First-principles data

Task: estimate the r2SCAN+rVV10 result for the band of the antisymmetric Si-O stretch of O bonded to C and Si (mixed with the skeletal bend at Si bonded to C and three O; one mode per cell) at the reacting site after the step O-H* + SiPh(OMe)3 → O-SiPh(OMe)2* + MeOH on α-cristobalite SiO2(101) with 4.9 single silanols per nm² (1.6 nm² cell) (remark: not checked against measurements; the product may have lower forms).
Answer: IIR per cell (E ⊥ surface) 0.3 km/mol